With DFT-PBEsol, we obtain for the neutral In_Cu defect in tetragonal CuAgIn2S4 in P-4m2 (32-site supercell) a mean outward shift of the defect site's first shell of neighbours of 0.268 Å and a largest shift of a host atom of 0.360 Å.
With DFT-PBEsol, we obtain for the neutral Ga_Au defect in cubic AuInGa in F-43m (24-site supercell) a mean outward shift of the defect site's first shell of neighbours of 0.032 Å and a largest shift of a host atom of 0.060 Å.
Calculations on the neutral V_In defect (site 1 of 2) in trigonal In2GaSb3 in P3m1 (24-site supercell) with DFT-r2SCAN yield a mean outward shift of the defect site's first shell of neighbours of -0.337 Å and a largest shift of a host atom of 0.397 Å.
With PBE+D3(BJ), we obtain for the neutral V_Se defect (site 4 of 4) in monoclinic WSSe in Pm (24-site supercell) a mean outward shift of the defect site's first shell of neighbours of -0.067 Å and a largest shift of a host atom of 0.104 Å.
With DFT-r2SCAN, we obtain for the neutral V_As defect (site 3 of 6) in monoclinic GaAl2As3 in Cm (36-site supercell) a mean outward shift of the defect site's first shell of neighbours of -0.206 Å and a largest shift of a host atom of 0.480 Å.
With DFT-r2SCAN, we obtain for the neutral V_Nb defect in rhombohedral HfNbW2C3 in R3m (28-site supercell) a mean outward shift of the defect site's first shell of neighbours of 0.045 Å and a largest shift of a host atom of 0.310 Å.
With rev-vdW-DF2, we obtain for the neutral Te_Ge defect (site 1 of 2) in trigonal ScGe2SbTe5 in P3m1 (36-site supercell) a mean outward shift of the defect site's first shell of neighbours of 0.138 Å and a largest shift of a host atom of 0.171 Å.
Calculations on the neutral Si_Ni defect in rhombohedral CoNiSi4 in R-3m (24-site supercell) with DFT-PBE yield a mean outward shift of the defect site's first shell of neighbours of 0.093 Å and a largest shift of a host atom of 0.096 Å.
Calculations on the neutral V_Si defect (site 4 of 5) in triclinic ordered Si0.5Ge0.5 in P1 (30-site supercell) with DFT-PBEsol yield a mean outward shift of the defect site's first shell of neighbours of -0.556 Å and a largest shift of a host atom of 1.859 Å.
With DFT-r2SCAN, we obtain for a neutral Zr vacancy in zinc-blende ZrC in F-43m (32-atom cell) a mean outward shift of the defect site's first shell of neighbours of 0.353 Å and a largest shift of a host atom of 0.353 Å.
With DFT-PBE, we obtain for the neutral Cr_Li defect in monoclinic LiCrO2 in C2/m (32-site supercell) a mean outward shift of the defect site's first shell of neighbours of -0.004 Å and a largest shift of a host atom of 0.094 Å.
With DFT-PBEsol, we obtain for a neutral vanadium-on-iron antisite in full-Heusler VFe2Al (32-site supercell) a mean outward shift of the defect site's first shell of neighbours of 0.041 Å and a largest shift of a host atom of 0.052 Å.
With rev-vdW-DF2, we obtain for the neutral V_O defect (next to 4 Sn) in tetragonal PbSnO2 in P4/nmm (biaxially strained by +1.6% in the (001) plane, cell of 32 atoms) a mean outward shift of the defect site's first shell of neighbours of -0.028 Å and a largest shift of a host atom of 0.048 Å.
Calculations on the neutral V_Al defect (site 2 of 2) in monoclinic ordered Ga0.6Al0.4P in Cm (30-site supercell) with DFT-PBEsol yield a mean outward shift of the defect site's first shell of neighbours of -0.203 Å and a largest shift of a host atom of 0.212 Å.
With DFT-PBEsol, we obtain for the neutral In_P defect (site 2 of 4) in rhombohedral ordered In0.75Ga0.25P in R3m (32-site supercell) a mean outward shift of the defect site's first shell of neighbours of 0.170 Å and a largest shift of a host atom of 0.195 Å.
With DFT-r2SCAN, we obtain for the neutral V_Zr defect in MgZn2-type ZrRe2 (36-site supercell) a mean outward shift of the defect site's first shell of neighbours of -0.043 Å and a largest shift of a host atom of 0.184 Å.
With DFT-PBE, we obtain for a neutral Mg vacancy in CdMg2O3 in I-4m2 (30-atom cell) a mean outward shift of the defect site's first shell of neighbours of 0.360 Å and a largest shift of a host atom of 0.371 Å.
Calculations on the neutral V_Si defect (site 7 of 7) in monoclinic ordered Sn0.1Ge0.2Si0.7 in Cm (30-site supercell) with DFT-PBE yield a mean outward shift of the defect site's first shell of neighbours of -0.288 Å and a largest shift of a host atom of 0.468 Å.
Calculations on the neutral V_In defect in rhombohedral ordered ScIn0.5Al0.5O3 in R3 (40-site supercell) with DFT-r2SCAN yield a mean outward shift of the defect site's first shell of neighbours of 0.170 Å and a largest shift of a host atom of 0.368 Å.
With r2SCAN+D3(BJ), we obtain for the neutral Sn_Se defect (next to 3 Sn) in trigonal TiSnS2Se2 in P3m1 (24-site supercell) a mean outward shift of the defect site's first shell of neighbours of 0.057 Å and a largest shift of a host atom of 0.426 Å.
With DFT-PBEsol, we obtain for the neutral V_Mg defect (site 1 of 2) in orthorhombic ordered Mg0.75Zn0.25O in Pmmm (32-site supercell) a mean outward shift of the defect site's first shell of neighbours of 0.113 Å and a largest shift of a host atom of 0.128 Å.
With DFT-r2SCAN, we obtain for the neutral V_Ga defect in rhombohedral CuGaS2 in R-3m (28-site supercell) a mean outward shift of the defect site's first shell of neighbours of 0.222 Å and a largest shift of a host atom of 0.233 Å.
Calculations on the neutral V_Pd defect in cubic LiPdGa2 in Fm-3m (32-site supercell) with DFT-r2SCAN yield a mean outward shift of the defect site's first shell of neighbours of -0.101 Å and a largest shift of a host atom of 0.101 Å.
Calculations on a neutral Sn vacancy in ZrTiSn2S8 in C2/m (24-atom cell) with DFT-r2SCAN yield a mean outward shift of the defect site's first shell of neighbours of -0.183 Å and a largest shift of a host atom of 0.849 Å.